formula, system, theory, remark, result
Si dangling bond (backed by three Si) with added F near the interface of nitrided SiO2 on Si(001), at a depth of 1.4 Å in the Si from interface 1, HISS, "one site in one model; the site was built around H, so may be tight; a lower structure may be missing; not checked against measurements", "passivation reaction energy (negative if exothermic) exchanging atoms with F2 molecules (Fermi level at mid-gap of Si) -5.05 eV; passivation reaction energy (negative if exothermic) from HF, releasing 1/2 H2 (Fermi level at mid-gap of Si) -2.01 eV"
an N dangling bond (backed by three Ga) near the interface of HfO2 on GaN(0001), "1.3 Å into the GaN from interface 2, the N face, (000-1), of GaN against HfO2", hybrid DFT (HSE06), one site in one model, "net spin moment (charge state 0) 1 μB; length of the N atom's shortest bond, to Ga (charge state 0) 1.906 Å; intrinsic atomic orbital (IAO) charge of the N atom (charge state 0) -0.58 e; largest Hirshfeld spin of one atom, on N (charge state 0) 0.74 μB"
oxygen-deficient brookite TiO2 with 1 O vacancy and 2 Ti-site B per 8 f.u., "lowest-energy configuration found, zero stress, space group P1", r2SCAN+rVV10, not checked against measurements; the brookite cell is partly reconstructed; the brookite cell's phonons weren't tested, mean bond length of Ti 1.926 Å; effective coordination number of Ti 5.4; mean bond length of B 1.475 Å; effective coordination number of B 3.9
conversion of NH3* + Cl* into NH2* + HCl* on the Si-terminated IrSi(011) slab (bulk cell with b < a < c), -, harmonic transition-state theory on RPBE//rev-vdW-DF2, -, "log10 of the forward rate constant in s⁻¹ (200 °C, per site at unit coverages) 1.2; log10 of the forward rate constant in s⁻¹ (300 °C, per site at unit coverages) 3.5; log10 of the forward rate constant in s⁻¹ (400 °C, per site at unit coverages) 5.1; log10 of the backward rate constant in s⁻¹ (300 °C, per site at unit coverages) 12.7"